Calculated properties

WNb (space group Pm-3m), at 16 GPa by DFT (PBE) (remark: without LO-TO splitting) => highest-frequency Γ mode without LO–TO splitting 252 cm⁻¹